First-principles data

Within HSE06, Ba$_{6}$PuO$_{8}$ (Fm-3m, no. 225) is found to have a theoretical band gap of 3.22 eV.

Ag$_{2}$RuO$_{2}$F$_{4}$ (C2/m, no. 12) was studied in HSE06, where its theoretical band gap equals 1.97 eV.

Within HSE06, Ba$_{2}$SrRhO$_{6}$ (Fm-3m, no. 225) is found to have a theoretical band gap of 1.22 eV.

BaCoAm$_{2}$S$_{5}$ (I4/mcm, no. 140) was studied in HSE06, where its theoretical band gap equals 1.15 eV.

C$_{8}$H$_{5}$F$_{6}$NO$_{4}$S$_{2}$ (Fdd2, no. 43) was studied in HSE06, where its theoretical band gap equals 5.36 eV.

FrGdZnTe3 (Cmcm) was studied in HSE06, where its theoretical band gap equals 2.11 eV.

Within HSE06, Ag$_{2}$MgTiSe$_{4}$ (I-4, no. 82) is found to have a theoretical band gap of 2.03 eV.

Within r²SCAN, Ca$_{3}$Cu$_{3}$Ge (C2/m, no. 12) is found to have a theoretical band gap of 0.00 eV.

Within HSE06, Na$_{2}$Np$_{2}$VS$_{6}$ (C2/m, no. 12) is found to have a theoretical band gap of 1.44 eV.

Rb3LaF7 (Cm) was studied in HSE06, where its theoretical band gap equals 0.00 eV.

KAuS2 (P4/mbm) was studied in r²SCAN+rVV10, where its theoretical band gap equals 1.20 eV.

AgAs15 (P-1) was studied in HSE06, where its theoretical band gap equals 0.98 eV.

CmPdBi (F-43m) was studied in HSE06, where its theoretical band gap equals 0.00 eV.

ThIrSb (F-43m, no. 216) was studied in HSE06, where its theoretical band gap equals 1.14 eV.

Within HSE06, PbMgSn$_{2}$Cl$_{8}$ (P2/m, no. 10) is found to have a theoretical band gap of 3.65 eV.

Within HSE06, FrHS2O6F2 (C2/c) is found to have a theoretical band gap of 7.57 eV.

Within r²SCAN+rVV10, Co$_{2}$PdSe$_{6}$ (C2/m, no. 12) is found to have a theoretical band gap of 0.00 eV.

U3PuN4 (Cmmm) was studied in r²SCAN, where its theoretical band gap equals 0.00 eV.

Cs$_{3}$TiCl$_{7}$ (P4/mbm, no. 127) was studied in HSE06, where its theoretical band gap equals 3.07 eV.

RbLa(NH2)4 (C2/c) was studied in HSE06, where its theoretical band gap equals 3.85 eV.

Ca3MnFe2O8 (P21) was studied in HSE06, where its theoretical band gap equals 3.05 eV.

C$_{16}$H$_{16}$BLiO$_{20}$ (I-4, no. 82) was studied in HSE06, where its theoretical band gap equals 5.46 eV.

Within HSE06, NaCaVO$_{4}$ (Cmcm, no. 63) is found to have a theoretical band gap of 5.32 eV.

KSr$_{2}$SbCl$_{8}$ (P2/m, no. 10) was studied in HSE06, where its theoretical band gap equals 3.92 eV.